3C-carborundum, point defect Hf<sub>Si</sub>, electrically neutral
functional: HSE06 (partly with r2SCAN force constants) + T-matrix and Boltzmann transport
remark: the same calculation in r2SCAN missed its lab check; from a small supercell, whose images affect the defect strongly
threshold defect concentration (lowering the lattice thermal conductivity at 300 K by 10%): 1.4e+18 cm⁻³
threshold defect concentration (lowering the lattice thermal conductivity at 300 K by 50%): 3.4e+19 cm⁻³

diamond (carbon), point defect Cd<sub>C</sub>, charge state -2, free-carrier scattering neglected
functional: HSE06 (partly with r2SCAN force constants) + T-matrix and Boltzmann transport
remark: the same calculation in r2SCAN missed its lab check on dopants that give free carriers; from a small supercell, whose images affect the defect strongly
threshold defect concentration (lowering the lattice thermal conductivity at 300 K by 10%): 1.1e+18 cm⁻³
threshold defect concentration (lowering the lattice thermal conductivity at 300 K by 50%): 1.7e+19 cm⁻³